Calculations on Zn on one N site 2.4 Å below the N-terminated ε-TaN(10-11) surface with rev-vdW-DF2 yield a Δz of Zn from the topmost clean-surface atoms (positive outward) of -2.07 Å, a displacement Δr of Zn from its nominal lattice site of 0.37 Å, a minimum Zn–N interatomic distance of 2.30 Å, a minimum Zn–Ta interatomic distance of 2.34 Å, a Bader charge on Zn of -0.59 e and a largest atomic displacement in the host lattice of 0.55 Å.